Computed values

| crystal | system | method | result |
|---|---|---|---|
| gaseous Bi(NH2)2 | name: diamidobismuth | ωB97X-D3(BJ) | Hirshfeld charge on the Bi atom 0.34 e; Hirshfeld charge on each amido ligand -0.17 e; Hirshfeld spin population on the Bi atom 0.84; Hirshfeld spin population on each amido ligand 0.08 |
| gaseous BiPh⁻ | doublet, anion of: phenylbismuth | ωB97X-D3(BJ) | Hirshfeld charge on the Bi atom -0.54 e; Hirshfeld charge on the phenyl ligand -0.46 e; Hirshfeld spin population on the Bi atom 0.90; Hirshfeld spin population on the phenyl ligand 0.10 |
| gaseous BiH2⁻ | singlet, anion of: bismuth dihydride | ωB97X-D3(BJ) | Hirshfeld charge on the Bi atom -0.70 e; Hirshfeld charge on each H atom -0.15 e |
| gaseous Bi(OtBu)3⁻ | doublet, anion of: tris(tert-butoxo)bismuth | ωB97X-D3(BJ) | Hirshfeld charge on the Bi atom 0.43 e; least positive Hirshfeld charge on one tert-butoxo ligand -0.52 e; most positive Hirshfeld charge on one tert-butoxo ligand -0.38 e; Hirshfeld spin population on the Bi atom 0.71; lowest Hirshfeld spin population on one tert-butoxo ligand 0.07; highest Hirshfeld spin population on one tert-butoxo ligand 0.11 |
| gaseous Bi(OH)⁺ | doublet, cation of: hydroxobismuth | ωB97X-D3(BJ) | Hirshfeld charge on the Bi atom 1.05 e; Hirshfeld charge on the hydroxo ligand -0.05 e; Hirshfeld spin population on the Bi atom 0.94; Hirshfeld spin population on the hydroxo ligand 0.06 |
| gaseous BiF3⁺ | doublet, cation of: bismuth trifluoride | ωB97X-D3(BJ) | Hirshfeld charge on the Bi atom 1.30 e; Hirshfeld charge on each F atom -0.10 e; Hirshfeld spin population on the Bi atom 0.31; Hirshfeld spin population on each F atom 0.23 |
| gaseous BiF | name: bismuth monofluoride | ωB97X-D3(BJ) | Hirshfeld charge on the Bi atom 0.31 e; Hirshfeld charge on the F atom -0.31 e; Hirshfeld spin population on the Bi atom 1.90; Hirshfeld spin population on the F atom 0.10 |
| gaseous BiPh2 | name: diphenylbismuth | ωB97X-D3(BJ) | Hirshfeld charge on the Bi atom 0.25 e; Hirshfeld charge on each phenyl ligand -0.12 e; Hirshfeld spin population on the Bi atom 0.86; Hirshfeld spin population on each phenyl ligand 0.07 |
| gaseous BiOCl⁺ | doublet, cation of: chlorooxobismuth | ωB97X-D3(BJ) | Hirshfeld charge on the Bi atom 1.09 e; Hirshfeld charge on the O atom -0.11 e; Hirshfeld charge on the Cl atom 0.01 e; Hirshfeld spin population on the Bi atom -0.02; Hirshfeld spin population on the O atom 0.98; Hirshfeld spin population on the Cl atom 0.04 |
| gaseous BiI3 | name: bismuth triiodide | ωB97X-D3(BJ) | Hirshfeld charge on the Bi atom 0.41 e; Hirshfeld charge on each I atom -0.14 e |
| gaseous Bi(OMe)⁺ | doublet, cation of: methoxobismuth | ωB97X-D3(BJ) | Hirshfeld charge on the Bi atom 0.99 e; Hirshfeld charge on the methoxo ligand 0.01 e; Hirshfeld spin population on the Bi atom 0.94; Hirshfeld spin population on the methoxo ligand 0.06 |
| gaseous Bi(SiH3)⁺ | doublet, cation of: (silyl)bismuth | ωB97X-D3(BJ) | Hirshfeld charge on the Bi atom 0.78 e; Hirshfeld charge on the silyl ligand 0.22 e; Hirshfeld spin population on the Bi atom 0.94; Hirshfeld spin population on the silyl ligand 0.06 |
| gaseous Bi(OtBu) | name: (tert-butoxo)bismuth | ωB97X-D3(BJ) | Hirshfeld charge on the Bi atom 0.23 e; Hirshfeld charge on the tert-butoxo ligand -0.23 e; Hirshfeld spin population on the Bi atom 1.81; Hirshfeld spin population on the tert-butoxo ligand 0.19 |